DFT results

When SnC4Si7 [Cm] is calculated with PBEsol, the average distance between C and its 4 nearest neighbours is 1.961 Å. When C3Sn3Si2 [Cm] is calculated with r2SCAN, the average distance between C and its 4 nearest neighbours is 2.164 Å. When Sn4Ge6SiC [Cm] is calculated with r2SCAN, the average distance between C and its 4 nearest neighbours is 2.085 Å and the average distance between Si and its 4 nearest neighbours is 2.446 Å.